diffusion of the interstitial C along the (103)[010] symmetric tilt grain boundary in C11b WSi2 by r²SCAN (remark: not checked against measurements) → defect segregation energy, E_seg, from the WSi2 bulk to the boundary (negative for attraction) -2.74 eV